{"compound": "Co1 In1 Ir1 Sc1", "space_group": "F4̄3m, No. 216", "system": "neutral In on the Sc site (In_Sc), 32 atoms per supercell", "method": "DFT-PBEsol", "density of states within about 0.4 eV of the Fermi level [states/eV per atom]": 0.499}
{"compound": "vacancy-ordered double perovskite Rb₂ZrCl₆", "space_group": "Fm3̄m, No. 225", "system": "neutral Cl interstitial (Clᵢ), 36-atom supercell, referenced to the pure elements", "method": "r2SCAN+D3(BJ)", "remark": "doubtful: it includes the strain energy of another functional's geometry", "formation energy [eV]": 1.03}
{"compound": "Cd1 Se2 Te2 Zn3", "space_group": "P3m1, No. 156", "method": "DFT-PBEsol", "volume [Å³ per atom]": 26.5}
{"compound": "wurtzite GaN", "space_group": "P6₃mc, No. 186", "system": "Cl replacing N (Cl_N), with 25% chlorine", "method": "WC", "calculated gap between filled and empty levels [eV]": 0.000}
{"compound": "ordered Sr₀.₅Ca₀.₅Ga", "space_group": "Amm2, No. 38", "system": "(0 1 0) surface plane, film thickness 8.5 Å", "method": "PET-OMat-S (machine-learned potential)", "surface energy [J/m²]": 0.55}
{"compound": "Ge3 Nb1 Si1 Ti1", "space_group": "C2, No. 5", "system": "neutral Ge-site vacancy (V_Ge) (next to 3 Ge, 3 Nb, 2 Si and 2 Ti), 36 atoms per supercell", "method": "DFT-HSE06", "density of states within about 0.4 eV of the Fermi level [states/eV per atom]": 0.285}
{"compound": "Bi2 Co1 Ti4", "space_group": "C2/c, No. 15", "system": "neutral Bi-site vacancy (V_Bi), 28-atom supercell, referenced to the pure elements", "method": "BEEF-vdW", "remark": "doubtful: it includes the strain energy of another functional's geometry", "formation energy [eV]": 2.73}
{"compound": "Au", "space_group": "Fm3̄m, No. 225", "system": "As at a substitutional site (As_Au), 1 in every 27 substituted", "method": "DFT (LDA)", "density of states within about 0.4 eV of the Fermi level [states/eV per atom]": 0.238}